First-principles data

With DFT (r2SCAN), we obtain for HfSnSi2O8 [I-4, No. 82] a density of 6.870 g/cm³, a mean distance to the nearest neighbour of 1.728 Å, a lattice constant a of 4.691 Å, a lattice constant c of 10.58 Å and a mean distance from Si to its 4 nearest neighbours of 1.653 Å.
With DFT (PBEsol), we obtain for Hf3Rh3Si2Ge [P-6, No. 174] a density of 11.51 g/cm³, a mean distance to the nearest neighbour of 2.557 Å, a lattice constant a of 6.495 Å, a lattice constant c of 3.841 Å, a mean distance from Ge to its 9 nearest neighbours of 2.682 Å and a mean distance from Si to its 9 nearest neighbours of 2.602 Å.